Computed values

[r2SCAN+rVV10] (001) triclinic OsLa₆I₁₀ surface (P1̄), outermost layer I, subsurface I and I: surface energy γ = 0.17 J/m²